Q: What does PBEsol ΔSCF on r2SCAN+rVV10 geometries give for a Sn atom (in C4H13N2OSn; bonded to 2 N and O, and to 2 O of the surface) of the adsorbed product of the step O-Sn(NMe2)3* + H2O → O-Sn(NMe2)2(OH)* + HNMe2 (earlier: Sn(NMe2)4 binds at O-H and loses NMe2 as HNMe2) on hydroxylated (0001) surface of wurtzite ZnO with 5.6 bridging OH groups per nm² (coverage 0.92 per nm²) (remark: its lab check passed, but had no case like this; the slab has an unscreened polarization field; the slab's own field lowers the top's lines by roughly 0.2 eV against the substrate's; its calibration, in a metal, may not carry over; the product may have lower forms)?
A: The Sn 3d5/2 core ionization energy (relative to the vacuum level of the surface with no adsorbate, calibrated using one experimental peak) is 489.15 eV.